DFT results

## Sr8Mg2Ga (C2/m)
DFT (r2SCAN) results
log moment slope with log volume: 0.37
hydrostatic bulk modulus: 16.1 GPa

## MnIrSi (P-62m)
DFT (r2SCAN) results
log moment slope with log volume: 0.38
hydrostatic bulk modulus: 198 GPa

## PtCr2O6 (Pnnm)
r2SCAN+U results
log moment slope with log volume: 0.60
hydrostatic bulk modulus: 154 GPa

## CuRuTeO6 (C2/c)
DFT (r2SCAN) results
log moment slope with log volume: 0.03
hydrostatic bulk modulus: 98.6 GPa

## Sc5Bi4 (I4/m)
r2SCAN+rVV10 results
log moment slope with log volume: 0.59
hydrostatic bulk modulus: 42.2 GPa

## CaYMn2O6 (Pmc21)
r2SCAN+U results
log moment slope with log volume: 0.45
hydrostatic bulk modulus: 185 GPa

## Ba2SrAs (R3m)
r2SCAN+rVV10 results
log moment slope with log volume: -0.43
hydrostatic bulk modulus: 12.9 GPa

## Ni3Pt4Zn (I4/mmm)
DFT (r2SCAN) results
log moment slope with log volume: 0.83
hydrostatic bulk modulus: 222 GPa

## FeNi3 (P4/mmm)
DFT (r2SCAN) results
log moment slope with log volume: 0.79
hydrostatic bulk modulus: 202 GPa

## Ti3S4 (C2/m)
DFT (r2SCAN) results
log moment slope with log volume: 0.97
hydrostatic bulk modulus: 93.3 GPa

## MgCoRu2C (P4/mmm)
DFT (r2SCAN) results
log moment slope with log volume: 2.02
hydrostatic bulk modulus: 203 GPa

## Fe3Pt (Pm-3n)
DFT (r2SCAN) results
log moment slope with log volume: 0.43
hydrostatic bulk modulus: 192 GPa

## SrCa3Ni (Pm-3m)
DFT (r2SCAN) results
log moment slope with log volume: 0.75
hydrostatic bulk modulus: 24.1 GPa

## Mg2Rh3O8 (C2/m)
DFT (r2SCAN) results
log moment slope with log volume: 0.42
hydrostatic bulk modulus: 130 GPa

## Nb2Te3Se (P-6m2)
r2SCAN+rVV10 results
log moment slope with log volume: 1.85
hydrostatic bulk modulus: 29.6 GPa

## Mg2MnRh5B2 (P4/mbm)
DFT (r2SCAN) results
log moment slope with log volume: 0.60
hydrostatic bulk modulus: 179 GPa